Compound	System	Theory	Remark	Maximum magnitude of the restoring force acting on the outgoing HfF4 [eV/Å]	Upward displacement of the HfF4 at maximum restoring force [Å]	off-normal angle of the HfF4 trajectory as it gets clear of the surface [°]	E_trans,∥(HfF4) on clearing the surface [eV]	KE_rot + KE_vib of HfF4 as it clears the surface [eV]	Kinetic energy Ek of the slab as the HfF4 comes free of the surface [eV]
fluorinated (001) surface of monoclinic HfO2, 7.6 bridging F per nm², with 0.9 O per nm² subsequently replaced by 2 F each	recoil ejection of HfF4 from the surface, one trajectory at a recoil energy of 12.74 eV, collective outward-normal kick to HfF4 including bridging ligands, 3 Hf-O and 3 F-Hf surface bonds, Hf 1.70 Å below the highest atom, 1.06 nm² cell, 0 K	r²SCAN molecular dynamics	may be off, as the trajectory didn't conserve energy well	6.11	0.51	13	0.10	1.18	1.46